DFT results

Formula  Symmetry  Theory  Remark  Mixing energy relative to CaPd and InPd in the Pm-3m structure [meV atom⁻¹]
CaIn3Pd4  Im-3m  DFT-PBEsol  doubtful  -36.30